Computed values

r2SCAN predicts that the InAlAs2(10-10) surface (P-3m1) (thickness t = 13.3 Å) has an average nearest-neighbor distance ⟨dNN⟩ of 2.609 angstrom, a slab thickness between the outermost nuclei of 12.57 angstrom and a minimum nearest-neighbour distance of 2.498 angstrom. MACE-MPA-0 (machine-learned potential) predicts that ZrSn3S8 (R-3m) has an elastic constant C44 of 19.72 GPa and a Poisson's ratio (Voigt–Reuss–Hill average) of 0.247. PBE+D3(BJ) gives a 2D sheet of PbO (Pmn2_1) (N = 3 layers) (remark: doubtful: the k-points may have missed a band edge, or a crossing of bands) an electron affinity (EA) of 2.62 eV. PBEsol gives the (110) surface of PtPdSi (F-43m) (8.1 Å film) (remark: doubtful: it includes the strain energy of another functional's geometry) a surface energy per unit area of 1.56 J m⁻². SevenNet-l3i5 (machine-learned potential) predicts that InGa2AlO6 (R3) has an isotropic shear modulus μ (Hill approximation) of 81.28 GPa, a Young's modulus (Voigt–Reuss–Hill average) of 213.0 GPa, an elastic constant C11 of 332.6 GPa, an elastic constant C12 of 153.7 GPa, an elastic constant C13 of 107.3 GPa and an elastic constant C33 of 294.1 GPa. PET-OMAD-S (machine-learned potential) gives silicon substituting for aluminum in rocksalt AlAs (Fm-3m) (1-in-16 replacement) an energy of substitution of 0.69 eV. SevenNet-0 (machine-learned potential) predicts that B substituting for Si in beta-Si3N4 (P63/m) (1 in 12) has an energy of substitution of 2.27 eV. PET-OMat-S (machine-learned potential) predicts that Hf3Si3N8 (R3) has an isotropic shear modulus μ (Hill approximation) of 77.94 GPa, a Young's modulus (Voigt–Reuss–Hill average) of 201.4 GPa, an elastic constant C11 of 231.9 GPa, an elastic constant C12 of 98.39 GPa, an elastic constant C13 of 113.3 GPa and an elastic constant C33 of 377.6 GPa. HSE06@PBE gives a sheet of Bi4Sb2S9 an ionisation energy of 6.25 eV. PBEsol gives HfZrTi6Si8 (Cmmm) an avg. distance from Zr to its 12 NNs of 2.805 angstrom. r2SCAN+D3(BJ) predicts that germanium substituting for tin (site 1 of 4) in Ag11CuSn4 (Pmm2) (dopant: Ge, 25%) has a density of states within about 0.4 eV of the Fermi energy of 0.233 states/eV per atom. HSE06 gives a neutral vacant hafnium site (site 1 of 2) in Hf3ZrO8 (Pmm2) (24-atom simulation cell) a theoretical largest energy gap near the Fermi level of 3.044 eV, a theoretical energy of the lowest unoccupied state relative to the highest occupied state of 2.029 eV, a net spin magnetisation per cell of 4 Bohr magnetons and a max. atomic spin moment ms of 0.788 Bohr magnetons. r2SCAN+D3(BJ) gives the (110) surface of LiBi (P4/mmm) (7.1 Å film) (remark: doubtful) a workfunction of 4.40 eV. As measured, undoped GaAs (phase not stated) has a band gap of 1.42 eV (crystalline material). PBE0@PBE gives neutral oxygen in an interstitial position in GaAs (P3m1) (36-atom simulation cell) a theoretical largest energy gap near the Fermi level of 2.094 eV and a theoretical energy of the lowest unoccupied state relative to the highest occupied state of 2.094 eV. PBE gives the rutile VO2(001) surface (P4_2/mnm) (thickness t = 4.3 Å) a surface energy per unit area of 1.41 J m⁻². LDA predicts that Pb4S3Se (R-3m) has a cell volume per atom of 25.1 Å³ per atom. MACE-MPA-0 (machine-learned potential) gives Ge5Si4C3 (Cm) a B0 of 102 GPa. PBEsol predicts that neutral boron in an interstitial position in fcc Pt (27-atom simulation cell) has a maximum atomic displacement in the host lattice of 0.096 angstrom. PBE gives TiSiO4 (I4_1md) a cell length a of 6.249 angstrom, a lattice parameter c of 5.746 angstrom, a density of 4.143 g/cm^3, an average nearest-neighbor distance ⟨dNN⟩ of 1.803 angstrom and a minimum nearest-neighbour distance of 1.753 angstrom. PBE+D3 predicts that Mg3ZnTe4 (P-43m) has a theoretical energy gap of 2.04 eV. When AuSn (P63/mmc) is measured, the formation enthalpy is -30.5 kJ/mol (hexagonal, 298 K). LDA gives delta-AuSn an enthalpy of formation of -0.23 eV per atom. PBE gives the (010) surface of Pb6SeS5 (C2/m) (6.4 Å film) an average nearest-neighbor distance ⟨dNN⟩ of 2.851 angstrom, a slab thickness between the outermost nuclei of 4.105 angstrom and a minimum nearest-neighbour distance of 2.817 angstrom. optB88-vdW predicts that the InGaS3(11-20) surface (R3c) (thickness t = 12.7 Å) has an ionisation energy of 6.81 eV. PBEsol gives the HfZrC2(110) surface (P4/mmm) (thickness t = 7.0 Å) a density of states within about 0.2 eV of the Fermi energy of 0.203 states/eV per atom. PBE gives a neutral Al vacancy in Li2GaAlTe4 (I-4) (32-atom cell, from the pure elements) a defect formation energy of 3.12 eV. B3PW91 predicts that Al2TeSe (P-6m2) has a theoretical energy gap of 1.89 eV. PBE gives the LaNi2As2(100) surface (P4/nmm) (thickness t = 6.4 Å) a surface energy per unit area of 0.96 J m⁻². PBE0 gives half-Heusler ZrCoBi a theoretical largest energy gap near the Fermi level of 2.186 eV and a theoretical energy of the lowest unoccupied state relative to the highest occupied state of 2.186 eV. PBEsol gives antimony substituting for magnesium in tetragonal MgF2 (1-in-8 replacement) a cell length a of 4.696 angstrom, a lattice parameter c of 3.200 angstrom, an avg. dopant–NN distance (6 neighbors) of 2.311 angstrom and a ΔV_atom/V_atom of 7.935 %. GFN1-xTB (tight binding) gives iodine substituting for selenium (site 4 of 8) in NbW2MoSe8 (P3m1) (1-in-24 replacement) a density of states within about 0.4 eV of the Fermi energy of 0.327 states/eV per atom. When Y2O3 (Ia-3) is measured, the electron affinity is 1.84 eV. HSE06 gives the monoclinic Y2O3(100) surface (C2/m) (thickness t = 18.2 Å) an electron affinity (EA) of 1.28 eV. PBEsol predicts that Fe4AlGeO8 (F-43m) has a cell volume per atom of 10.2 Å³ per atom.